Simulation summary

## gas-phase ligand exchange between Ni(CH2CHCH2)2 and Al(CH3)3 to form Ni(CH2CHCH2)(CH3) and Al(CH2CHCH2)(CH3)2
CCSD(T)//ωB97X-D3(BJ) results
remark: not checked against measurements; a large T1 diagnostic
H(products) − H(reactants) at 298 K: 153.6 kJ mol⁻¹

## reaction CH* → C* + H* on Si-terminated ZrSi2(021) (axes c < a < b)
harmonic transition-state theory on optB88-vdW//rev-vdW-DF2 results
remark: the same calculation in rev-vdW-DF2 missed its lab check on barriers
log10 of the forward rate coefficient in s⁻¹ at 200 °C: -2.8
log10 of the forward rate coefficient in s⁻¹ at 300 °C: 0.0
log10 of the forward rate coefficient in s⁻¹ at 400 °C: 2.0
base-10 logarithm of the per-site reverse rate constant in s⁻¹ at 300 °C and unit coverages: -0.1

## isolated Cs⁰–Re⁰ atom pair, lowest electronic state found, relative to the separated-atom limit
scalar-relativistic ωB97M-V results
remark: not checked against measurements
pair potential V(r) at r = 0.9 Å: 512.1 eV
pair potential V(r) at r = 1 Å: 326.6 eV
pair potential V(r) at r = 1.1 Å: 211.6 eV

## gas-phase reaction AlMe3 + H2O → AlMe2(OH) + CH4
transition-state theory on PBE0-D3(BJ) results
remark: not checked against measurements; the reactants first form a complex; the barrier from the reactants' complex may be much higher
log10(k_obs/s⁻¹) under pseudo-first-order conditions, 100 Pa co-reactant, 200 °C: 4.6
log10(k_obs/s⁻¹) under pseudo-first-order conditions, 100 Pa co-reactant, 300 °C: 4.3
log10(k_obs/s⁻¹) under pseudo-first-order conditions, 100 Pa co-reactant, 400 °C: 4.1

## the reaction CCC* → C2* + C* on Ru/Si-terminated CsCl-type RuSi(110)
rev-vdW-DF2 results
remark: this method missed its lab check; the barrier may be too low, as DFT didn't follow the whole path
E_a from the adsorbed reactant: 1.81 eV

## V_O near the a-Al2O3/a-InGaZn4O7 interface, 5.0 Å deep in a-InGaZn4O7 from interface 2, bonded to 1 Ga, 3 In and 1 Zn, for E_F at the valence band edge of a-InGaZn4O7 and O2 molecules as the reservoir
HISS results
remark: one site in one model; not checked against measurements
defect formation energy in charge state +1: 0.65 eV
defect formation energy in charge state 0: 3.50 eV

## a-InGaZnO4 at a low density of 5.53 g/cm³, O atom (neighbours Zn at 1.98 Å (which has 4 O), In at 2.11 Å (6 O), In at 2.13 Å (6 O), Zn at 2.19 Å (5 O)), defect-free, melt-quenched sample 1
HSE06 ΔSCF on r²SCAN geometries results
remark: not checked against measurements; a learned potential made the glass
core-electron binding energy shift ΔCEBE of O 1s from the O mean in the defect-free film: -0.47 eV

## orthorhombic Y2B3C2 (Cmmm, No. 65), r2SCAN-optimized geometry with lattice parameters a < c < b
HSE06 + Boltzmann transport with a constant mean free path results
remark: the same calculation in r2SCAN missed its lab check; a component's sign depends on the scattering that is assumed
normal Hall coefficient at 295 K (low field along a, negative for n-type conduction): -1.32 ×10⁻¹⁰ m³/C
normal Hall coefficient at 295 K (low field along b, negative for n-type conduction): -1.82 ×10⁻¹⁰ m³/C
low-field ordinary Hall coefficient R_H at 295 K for B ∥ c: 2.68 ×10⁻¹⁰ m³/C
ordinary Hall effect (OHE) coefficient averaged over orientations at 295 K (weak field, negative for electrons): -0.152 ×10⁻¹⁰ m³/C